Simulation summary

DFT-HSE06 run on polar orthorhombic HfO2 (Pca2_1, no. 29), Si substitutional on Hf, charge -1, spin 1/2, about C1 symmetry, nucleus: Hf with 7 O at 2.10 to 2.25 Å, 3.28 Å from the atom with the most spin (remark: the electron may be partly the host's own; the isotropic part lacks core polarization) finished: principal component of A(¹⁷⁷Hf) with the smallest absolute value = 9.83 MHz, intermediate-magnitude principal value of the ¹⁷⁷Hf hyperfine tensor = 10.2 MHz, largest-magnitude principal value of the ¹⁷⁷Hf hyperfine tensor = 12.4 MHz